With r²SCAN+rVV10, we obtain for HfTiCCl2 (space group P3m1) a magnetic moment per atom of 0.0 μ_B/atom. Calculations on Ba2LaSbO6 (space group R-3) with r²SCAN yield a mean atomic volume of 16 Å³ per atom. Calculations on hexagonal potassium tin arsenide KSn₂As₂ (space group P6₃/mmc, #194) with r²SCAN+rVV10 yield a magnetic moment per atom of 0.0 μ_B/atom. With r²SCAN+rVV10, we obtain for tetragonal calcium palladium copper arsenide CaPd₂CuAs (space group P4/nmm, #129) a density of 7.40 g/cc, an energy above the lowest-energy combination of other phases of 41 meV atom⁻¹, a cohesive energy per atom of 4.32 eV per atom and a density of states at the Fermi level of 0.34 per eV per atom. Calculations on rhombohedral strontium calcium zirconium oxide SrCaZr₂O₆ (space group R3, #146) with PBEsol yield a magnetic moment per atom of 0.0 μ_B/atom. Calculations on orthorhombic sodium calcium silver antimonide NaCa₃Ag₂Sb₃ (space group Amm2, #38) with a calculation of effective masses (r²SCAN on HSE06's structure, without spin-orbit coupling) yield an average hole effective mass of 0.21 m0, a DOS effective mass of electrons m_de of 0.22 m0, an effective electron mass m_n* in the direction of lowest mass of 0.17 m0, a heaviest principal electron mass of 0.46 m0, a vertical energy gap from the conduction band edge to the next band up of 0.45 eV and a valence-band DOS effective mass of 0.29 m0. Calculations on Na3Li2ReO6 (space group C2/m) with an optimally tuned hybrid (PBE-based, with a spin-orbit correction) yield an offset of the lowest direct gap above the band gap, calculated with the optimally tuned hybrid of 0.07 eV. Calculations on orthorhombic BaCd₅Zn₂ intermetallic (space group Immm, #71) with r²SCAN, for the best-conducting or the mean polarisation yield a lowest plasmon energy ħω_p (highest-conductivity or averaged polarization) of 8.59 eV. Calculations on Mo2MnB4 (space group Immm) with r²SCAN yield a formation enthalpy of -0.4 eV per atom. Calculations on KZnP (space group P-6m2) (temperature: 300) with Boltzmann equation in r²SCAN yield an average lattice thermal conductivity at 300 K from the Boltzmann transport equation with r2SCAN of 6.50 W/(m·K). Calculations on monoclinic NbTaTe₂I₂ (space group Cm, #8) with r²SCAN+rVV10 yield a mean atomic volume of 29 Å³ per atom. Calculations on HfBeB (space group P-6m2) with r²SCAN+rVV10 yield a formation enthalpy of -0.7 eV per atom.